First-principles data

With r²SCAN, we obtain for the F_Mo–O_i pair (with F off-center) in molybdenum [Im3̄m, #229] (108-site supercell, 2.23 Å apart, sharing no host neighbours, F beside 3 Mo, O beside 5 Mo) a shortest O-Mo interatomic distance of 1.99 angstrom.